DFT results

## Ge3SiO8 (P2/m)
BLYP results
remark: doubtful: it includes the strain energy of another functional's geometry
E_form: -1.75 eV/atom

## Sb3As (R3m)
PW91 results
E_form: 0.01 eV/atom